Relaxed structures from a DFT study of Te on O's site in ZnO (P63mc)

They can include metastable forms and reference structures, such as a clean host or a free molecule. Learned potentials proposed many of the starting structures, and made any amorphous part.

A periodic cell (O149TeZn150), relaxed in r2SCAN:
300
Lattice="16.1778 0 0 -8.0889 14.0103 0 0 0 15.6339" pbc="T T T"
Zn 6.486 1.877 0.009
Zn 9.69 1.877 0.009
Zn -3.252 7.481 0.009
Zn -0.001 7.483 0.007
Zn 3.25 7.482 0.009
Zn -4.854 10.256 0.009
Zn -1.617 10.275 0.01
Zn 1.615 10.275 0.01
Zn 4.852 10.256 0.009
Zn -3.227 13.071 0.007
Zn -0.001 13.074 0.01
Zn 3.226 13.071 0.007
Zn 3.288 1.892 0.051
Zn 12.889 1.892 0.051
Zn -1.666 4.704 0.051
Zn 1.664 4.704 0.051
Zn -6.466 13.019 0.051
Zn 6.465 13.019 0.051
O -0.001 1.868 1.934
O 3.255 1.875 2.018
O 6.478 1.873 1.982
O 9.698 1.873 1.982
O 12.921 1.875 2.018
O -1.634 4.684 2.018
O 1.633 4.684 2.018
O 4.867 4.678 1.962
O 8.088 4.672 1.973
O 11.31 4.678 1.962
O -3.245 7.477 1.982
O -0.001 7.482 1.98
O 3.243 7.477 1.982
O 6.472 7.471 1.973
O 9.704 7.471 1.973
O -4.855 10.265 1.982
O -1.619 10.274 1.985
O 1.618 10.274 1.985
O 4.853 10.265 1.982
O 8.088 10.258 1.962
O -6.467 13.056 2.018
O -3.227 13.071 1.98
O -0.001 13.077 1.985
O 3.226 13.072 1.98
O 6.466 13.056 2.018
Zn 1.611 0.938 2.576
Zn 4.873 0.924 2.61
Zn 8.088 0.933 2.615
Zn 11.303 0.924 2.61
Zn 14.566 0.938 2.576
Zn -0.001 3.729 2.576
Zn 6.474 3.741 2.608
Zn 9.703 3.741 2.608
Zn 3.259 3.75 2.606
Zn 12.917 3.75 2.606
Zn 4.859 6.539 2.608
Zn 8.088 6.538 2.603
Zn 11.318 6.539 2.608
Zn -1.62 6.561 2.61
Zn 1.619 6.561 2.61
Zn -3.236 9.341 2.615
Zn -0.001 9.346 2.615
Zn 3.234 9.341 2.615
Zn 6.473 9.335 2.608
Zn 9.703 9.335 2.608
Zn -4.835 12.13 2.61
Zn -1.613 12.139 2.616
Zn 1.612 12.139 2.615
Zn 4.834 12.13 2.61
Zn 8.088 12.114 2.606
O 1.619 0.933 4.57
O 4.872 0.923 4.58
O 8.088 0.933 4.588
O 11.304 0.923 4.58
O 14.558 0.933 4.57
O -0.001 3.738 4.57
O 3.255 3.748 4.572
O 6.472 3.738 4.583
O 9.704 3.738 4.583
O 12.921 3.748 4.572
O 4.855 6.539 4.583
O 8.088 6.538 4.58
O 11.321 6.539 4.583
O -1.619 6.561 4.58
O 1.617 6.561 4.58
O -3.235 9.341 4.589
O -0.001 9.346 4.589
O 3.234 9.341 4.589
O 6.471 9.338 4.583
O 9.705 9.338 4.583
O -4.835 12.131 4.58
O -1.614 12.14 4.589
O 1.613 12.14 4.589
O 4.833 12.131 4.58
O 8.088 12.119 4.572
Zn -0.001 1.868 5.184
Zn 3.254 1.875 5.157
Zn 6.475 1.873 5.216
Zn 9.701 1.873 5.216
Zn 12.923 1.875 5.157
Zn -1.634 4.683 5.157
Zn 1.633 4.683 5.157
Zn 4.862 4.676 5.224
Zn 8.088 4.672 5.213
Zn 11.314 4.676 5.224
Zn -3.242 7.474 5.216
Zn -0.001 7.48 5.219
Zn 3.241 7.474 5.216
Zn 6.472 7.471 5.213
Zn 9.704 7.471 5.213
Zn -4.856 10.268 5.216
Zn -1.619 10.274 5.217
Zn 1.617 10.274 5.217
Zn 4.854 10.268 5.216
Zn 8.088 10.263 5.224
Zn -6.468 13.057 5.157
Zn -3.23 13.073 5.219
Zn -0.001 13.077 5.217
Zn 3.228 13.073 5.219
Zn 6.467 13.057 5.157
O 3.277 1.89 7.129
O 12.899 1.89 7.129
O -1.659 4.696 7.129
O 1.658 4.696 7.129
O -6.47 13.029 7.129
O 6.468 13.029 7.129
O -0.001 1.868 7.19
O 6.477 1.873 7.19
O 9.7 1.873 7.19
O 4.858 4.673 7.197
O 8.088 4.672 7.188
O 11.319 4.673 7.197
O -3.243 7.476 7.19
O -0.001 7.472 7.193
O 3.242 7.476 7.19
O 6.472 7.472 7.188
O 9.705 7.472 7.188
O -4.855 10.267 7.19
O -1.617 10.275 7.192
O 1.615 10.275 7.192
O 4.853 10.267 7.19
O 8.088 10.269 7.197
O -3.237 13.077 7.193
O -0.001 13.074 7.192
O 3.235 13.077 7.193
Zn 1.686 0.895 7.651
Zn 14.491 0.895 7.651
Zn -0.001 3.815 7.651
Zn 4.86 0.937 7.815
Zn 8.088 0.932 7.814
Zn 11.317 0.937 7.815
Zn 3.234 3.736 7.815
Zn 6.473 3.739 7.82
Zn 9.704 3.739 7.82
Zn 12.942 3.736 7.815
Zn -1.625 6.543 7.815
Zn 1.623 6.543 7.815
Zn 4.856 6.539 7.82
Zn 8.088 6.538 7.816
Zn 11.321 6.539 7.82
Zn -3.235 9.341 7.814
Zn -0.001 9.34 7.82
Zn 3.233 9.341 7.814
Zn 6.471 9.337 7.82
Zn 9.705 9.337 7.82
Zn -4.853 12.135 7.815
Zn -1.619 12.143 7.821
Zn 1.618 12.143 7.821
Zn 4.852 12.135 7.815
Zn 8.088 12.143 7.815
O 1.701 0.886 9.614
O 14.476 0.886 9.614
O -0.001 3.833 9.614
O 4.861 0.932 9.788
O 8.088 0.932 9.788
O 11.316 0.932 9.788
Zn -0.001 1.868 9.812
O 3.215 3.725 9.797
O 6.467 3.741 9.796
O 9.71 3.741 9.796
O 12.961 3.725 9.797
O -1.62 6.546 9.788
O 1.619 6.546 9.788
O 4.855 6.532 9.796
O 8.088 6.538 9.791
O 11.321 6.532 9.796
O -3.234 9.342 9.788
O -0.001 9.342 9.796
O 3.233 9.342 9.788
O 6.477 9.341 9.796
O 9.7 9.341 9.796
O -4.848 12.137 9.788
O -1.617 12.142 9.797
O 1.616 12.142 9.797
O 4.847 12.137 9.788
O 8.088 12.165 9.797
Zn 3.219 1.847 10.419
Zn 12.957 1.847 10.419
Zn 6.473 1.871 10.409
Zn 9.704 1.871 10.409
Zn -1.593 4.667 10.419
Zn 1.591 4.667 10.419
Zn 4.837 4.661 10.422
Zn 8.088 4.672 10.42
Zn 11.339 4.661 10.422
Zn -3.24 7.473 10.409
Zn -0.001 7.471 10.417
Zn 3.238 7.473 10.409
Zn 6.472 7.471 10.42
Zn 9.704 7.471 10.42
Zn -4.855 10.271 10.41
Zn -1.62 10.273 10.417
Zn 1.619 10.273 10.417
Zn 4.854 10.271 10.409
Zn 8.088 10.292 10.422
Zn -6.461 13.1 10.419
Zn -3.237 13.077 10.417
Zn -0.001 13.078 10.417
Zn 3.236 13.077 10.417
Zn 6.46 13.1 10.419
Te -0.001 1.868 12.311
O 3.382 1.856 12.399
O 6.517 1.885 12.385
O 9.66 1.885 12.385
O 12.794 1.856 12.399
O 4.849 4.668 12.401
O 8.088 4.678 12.396
O 11.328 4.668 12.401
O -1.681 4.804 12.399
O 1.68 4.804 12.399
O -3.274 7.504 12.385
O -0.001 7.5 12.403
O 3.273 7.504 12.385
O 6.477 7.468 12.396
O 9.699 7.468 12.396
O -4.846 10.226 12.385
O 4.844 10.226 12.385
O -1.618 10.275 12.397
O 1.617 10.275 12.397
O 8.088 10.279 12.401
O -6.387 12.955 12.399
O 6.386 12.955 12.399
O -3.212 13.063 12.403
O -0.001 13.076 12.397
O 3.211 13.063 12.403
Zn 4.967 0.914 13.041
Zn 8.088 0.925 13.035
Zn 11.209 0.914 13.041
Zn 3.217 3.726 13.017
Zn 6.471 3.746 13.017
Zn 9.705 3.746 13.017
Zn 12.959 3.726 13.017
Zn 4.861 6.534 13.017
Zn 8.088 6.538 13.025
Zn 11.315 6.534 13.017
Zn -1.658 6.648 13.041
Zn 1.657 6.648 13.041
Zn -3.228 9.345 13.035
Zn 3.227 9.345 13.035
Zn 6.478 9.335 13.017
Zn 9.698 9.335 13.017
Zn -0.001 9.362 13.032
Zn -4.779 12.053 13.041
Zn -1.6 12.132 13.032
Zn 1.599 12.132 13.032
Zn 4.778 12.054 13.041
Zn 8.088 12.163 13.017
Zn 1.999 0.714 13.198
Zn 14.177 0.714 13.198
Zn -0.001 4.177 13.198
O 4.876 0.929 15.018
O 8.088 0.927 15.01
O 11.301 0.929 15.018
O 3.238 3.738 15.006
O 6.475 3.735 14.998
O 9.701 3.735 14.998
O 12.939 3.738 15.006
O 4.854 6.543 14.998
O 8.088 6.538 15.005
O 11.322 6.543 14.998
O -1.625 6.561 15.018
O 1.624 6.561 15.018
O -3.23 9.344 15.01
O -0.001 9.348 15.009
O 3.229 9.344 15.01
O 6.467 9.337 14.998
O 9.709 9.337 14.998
O -4.838 12.125 15.018
O -1.612 12.139 15.009
O 1.611 12.139 15.009
O 4.836 12.125 15.018
O 8.088 12.139 15.006
O 1.692 0.891 15.132
O 14.484 0.891 15.132
O -0.001 3.823 15.132
Zn -0.001 1.868 15.553
Zn 4.864 4.677 15.617
Zn 8.088 4.673 15.63
Zn 11.313 4.677 15.617
Zn 6.473 7.471 15.63
Zn 9.704 7.471 15.63
Zn 8.088 10.262 15.617
